compound	method	remark	G_ads (harmonic), 10 Pa, 200 °C [eV]	G_ads (harmonic), 10 Pa, 300 °C [eV]	G_ads (harmonic), 10 Pa, 400 °C [eV]
C₂H₄ adsorbed on the Al/Cu-terminated (101) surface of θ-CuAl₂	optB88-vdW//rev-vdW-DF2	the same calculation in rev-vdW-DF2 missed its lab check on binding energies	0.63	0.87	1.12
MoOBr adsorbed on the Si-terminated Mo₅Si₃(110) surface	RPBE//rev-vdW-DF2	the same calculation in rev-vdW-DF2 missed its lab check on binding energies	-2.13	-1.82	-1.52